Ta<sub>3</sub>NbRe<sub>2</sub> (P4/mmm, tetragonal) | MS-PBEl | density of states N(E) averaged over approximately E<sub>F</sub> ± 0.2 eV: 0.403 states/eV per atom